First-principles data

Crystal	Space group	System	Method	Density of states within about 0.4 eV of the Fermi level [states/eV per atom]
NiPtZn6	P4/mmm	1 + 1 superlattice	r2SCAN	0.255